| Crystal | Case | Functional | Remark | Log10 of the equilibrium fractional coverage by the intact molecule, ignoring reactions (250 °C) |
|---|---|---|---|---|
| bare TiN(100) | (cyclopentadienyl)tris(dimethylamido)zirconium adsorbed on a full inhibitor layer of aniline (bound by aniline → C6H6N* + ½ H2; 4.5 per nm²), less one molecule per cell,, 1.78 nm² cell, gas at 10 Pa | transition-state theory on r2SCAN+rVV10 | not checked against measurements; with estimated vibrations | -8.4 |